Calculations on scheelite-type PbWO4 [I4_1/a] (on the r2SCAN+D4 structure) with DFT (r2SCAN) yield a clamped-ion dielectric permittivity ε(∞) of 4.57. In the lab, PbWO4 (I41/a) shows an electronic permittivity of 4.3 (single crystal, in the basal plane, 293 K, infrared reflectivity oscillator fit).
Calculations on alpha-Dy2S3 with AM05 (remark: 4f levels left out) yield a calculated band-gap energy of 0.6 eV. In the lab, it shows a band gap of 1.77 eV (orthorhombic).